LiCr(TeO3)2 (space group P3); r2SCANh; calculated E_gap 3.96 eV
ordered Hg0.4Zn0.6Se (space group P21); r2SCAN+rVV10; calculated E_gap 0.76 eV